| compound | space group | case | experiment | functional | remark | result |
|---|---|---|---|---|---|---|
| TiSnSe4 | P21/m | sheet, 2 layers | - | LDA | - | electron affinity 5.67 eV |
| NbO₅Ta | No. 1 | vanadium substituting for Ta (site 3 of 3), 1-in-6 replacement | - | GGA-PBE | doubtful: it includes the strain energy of another functional's geometry | energy of substitution 1.85 eV |
| AlInO₄Zn | No. 160 | - | - | WC | doubtful: it includes the strain energy of another functional's geometry | heat of formation -2.14 eV/atom |
| cotunnite-type calcium hydride(010) | No. 62 | t_film = 5.3 Å | - | RPBE | doubtful: it includes the strain energy of another functional's geometry | surface energy per unit area 0.54 J m⁻² |
| CdCl2-type magnesium chloride | - | nanosheet, 2L | bulk MgCl2 (R-3m): band gap = 9.2 eV | LDA (VWN) | - | calculated band-gap energy 5.58 eV |
| phenacite-type germanium nitride(0001) | - | t_film = 7.7 Å | - | r²SCAN | - | ionization potential (IP) 6.19 eV |
| AgBr₄Sb | No. 10 | nanosheet, 3L | - | SCAN | doubtful | orientationally averaged effective hole mass (harmonic average) 1.549 m0 |
| MnP-type nickel monosilicide | - | - | formation enthalpy = -20.6 kcal/mol, or -0.447 eV/atom (298 K) | r²SCAN+rVV10 | - | heat of formation -0.49 eV/atom |